First-principles data

Crystal, Symmetry, Theory, Remark, Result
HFeOSe, Pm, r²SCAN, doubtful: two programs disagree under PBEsol, cell length b 3.113 Å; largest Fe–ligand distance in the first coordination shell 2.034 Å
C6H8N2O4S, "P2_1/m, monoclinic", HSE06+D3, doubtful: two programs disagree under rVV10, cell length b 6.486 Å
C18H10Cl2N2O4, "P2_1/c, monoclinic", r²SCAN+D3(BJ), doubtful: two programs disagree under rVV10, cell length b 3.746 Å
LaAuSe2, Pc, r²SCAN, doubtful: two programs disagree under PBEsol, cell length b 9.376 Å